Computed values

GaIn2Ni3Ti3 (No. 38) was studied in SG4, where its density of states within about 0.4 eV of the Fermi level equals 0.693 states/eV per atom and its energy of mixing from TiNiGa and TiNiIn in the P-62m structure equals -0.904 meV/atom.
Ta3C2P (P63/mmc) (on the lattice of Zr3C2P) was studied in PBEsol, where its density of states within about 0.4 eV of the Fermi level equals 0.506 states/eV per atom.
Within PBEsol, ordered Al1.5Ga0.5NAs (No. 35) is found to have a density of states within about 0.4 eV of the Fermi level of 0.176 states/eV per atom.
Within BEEF-vdW, AgCs2Cu3K2 (No. 25) is found to have a density of states within about 0.4 eV of the Fermi level of 0.365 states/eV per atom and an energy of mixing from Cs4Cu3Ag and K4Cu3Ag in the Pmm2 structure of 12.81 meV/atom.
Co2Ge2Lu (No. 69) was studied in HISS, where its density of states within about 0.4 eV of the Fermi level equals 0.210 states/eV per atom.
InNb4Pd (No. 10) was studied in WC, where its density of states within about 0.4 eV of the Fermi level equals 0.715 states/eV per atom.
Within r2SCAN+D3(BJ), ordered ZrTe1.75Se0.25 (No. 156) is found to have a density of states within about 0.4 eV of the Fermi level of 0.229 states/eV per atom, a highest zone-centre vibration of the computed cell of 227.8 cm⁻¹ and an energy of mixing from ZrTe2 and ZrSe2 in the P-3m1 structure of 4.591 meV/atom.
Within r²SCAN, CaYCo2Ge2 (C2/m) (remark: doubtful: it relaxed to a cell whose proportions differ from the given one's by over 8%) is found to have a density of states within about 0.4 eV of the Fermi level of 0.884 states/eV per atom.